DFT results

formula	symmetry	system	functional	remark	result
Nb2N	P-31m	Y migration by the vacancy mechanism, on Nb's site, paired with a vacancy of Nb	r2SCAN	not checked against measurements; activation energies built on it missed their lab check	E_m in the (001) plane 3.40 eV; upper-bound activation energy for migration in three dimensions 3.64 eV; highest saddle-point energy for solute jumps, relative to the most stable solute–vacancy pair 2.02 eV
Ge dangling bond with mixed back-bonding (two Si, one Ge) near SiO2-covered relaxed Si0.25Ge0.75(001)	-	0.9 Å into the Si0.25Ge0.75 from interface 1, total charge 0, reaction: Ge• + HF → Ge-F + H	r²SCAN + harmonic transition-state theory	one path at one site in one model; the released atom ends up bonded, not free; an end point may not be fully relaxed; the products have a lower arrangement; only H's modes are counted; no tunnelling; not checked against measurements	H/D KIE for the reverse step at 125 °C 2.6; H/D KIE for the reverse step at 400 °C 1.8
elementary step CHCHCHCHCCHCH* + * → CHCHCCHCHCHC* + H* on Rh(100)	-	-	harmonic transition-state theory on r²SCAN+rVV10//rev-vdW-DF2	the same calculation in rev-vdW-DF2 missed its lab check on barriers	log10 k_f(200 °C) in s⁻¹ 9.3; log10 k_f(300 °C) in s⁻¹ 10.1; log10 k_f(400 °C) in s⁻¹ 10.7; log10 of the backward rate constant in site⁻¹ s⁻¹ at 300 °C and unit coverages 6.1
CoAl	Pm-3m	in biaxial tension in (110), equal strains in the plane, free along its normal	r2SCAN	run without spin, though a magnetic state lies lower at the highest stress	tension-positive in-plane direct stress along [001] at the highest stress reached 20.8 GPa; in-plane normal stress perpendicular to [001] at maximum stress (tension positive) 33.2 GPa; smallest cobalt–cobalt separation at maximum stress between atoms that were neighbours at zero strain 2.9 angstrom; d_max(Co–Co) at peak stress over the neighbour pairs of the undeformed lattice 3.19 angstrom; smallest aluminum–aluminum separation at maximum stress between atoms that were neighbours at zero strain 2.9 angstrom; d_max(Al–Al) at peak stress over the neighbour pairs of the undeformed lattice 3.19 angstrom